Computed values

compound, space group, system, functional, remark, ²⁹Si principal hyperfine coupling constant (smallest in magnitude) [MHz], ²⁹Si A-tensor principal component of second-largest magnitude [MHz], largest-magnitude principal component of A(²⁹Si) [MHz]
diamond cubic Si, Fd-3m, "Be on Si's site, charge -1, spin 1/2, about C3v symmetry, nucleus: Si with 4 Si at 2.36 to 2.38 Å, 5.77 Å from the atom with the most spin, mean of 3 alike", HSE06, probably depends on the cell's size; the isotropic part lacks core polarization, -6.97, -7.29, -22.2
β-Si3N4, P63/m, "vacancy of N next to interstitial H, charge -3, spin 1/2, on the N site with 3 Si at a mean 1.74 Å, about Cs symmetry, nucleus: Si with 4 N at 1.69 to 1.77 Å, 3.41 Å from the atom with the most spin", HSE06, the isotropic part lacks core polarization, -42.1, -42.1, -48.7
4H-SiC, P6_3mc, "pair made of F replacing C and a Si-site vacancy, 4H polytype, charge -2, spin 1/2, on the hexagonal site of Si and the quasi-cubic site of C, about C1 symmetry, nucleus: Si with 4 C at 1.84 to 1.89 Å, 1.84 Å from the atom with the most spin", HSE06, the isotropic part lacks core polarization, 30.7, 31.3, 33.5
zinc-blende SiGe, F-43m, "vacancy of Si, an ordered alloy, charge -3, spin 1/2, about C2v symmetry, nucleus: Si with 4 Ge at 2.40 to 2.44 Å, 4.47 Å from the atom with the most spin, mean of 4 alike", HSE06, "rough, as it's sensitive to the k-mesh; the isotropic part lacks core polarization", -6.08, -6.17, -10.8
alpha-quartz SiO2, P3221, "P on Si's site next to a vacancy of Si, charge 0, spin 1/2, about C1 symmetry, nucleus: Si with 4 O at 1.61 to 1.62 Å, 3.11 Å from the atom with the most spin", HSE06, the isotropic part lacks core polarization, 0.47, 0.49, -0.77